{"formula": "AgYPd2", "sg": "P4/mmm", "xc": "HSE06 hybrid DFT", "volume per atom [Å³ per atom]": 19}
{"formula": "η-AuSn4", "sg": "Ccce", "case": "+1.5% uniaxial strain along [100]", "xc": "DFT (PBEsol)", "D(E) averaged from about 0.2 eV below to about 0.2 eV above EF [states/eV per atom]": 0.454, "uniaxial stress σ (positive in tension) [GPa]": 0.789}
{"formula": "ordered Zn0.75Cd0.25S0.25Se0.5Te0.25", "sg": "P1", "xc": "r2SCAN meta-GGA", "volume per atom [Å³ per atom]": 25}
{"formula": "ZnGaAlS2O2", "sg": "C2", "case": "+2% biaxial strain in the (001) plane, other dimensions held", "xc": "DFT-LDA", "E_strain [meV atom⁻¹]": 7.963, "average in-plane stress (tensile positive) [GPa]": 3.857}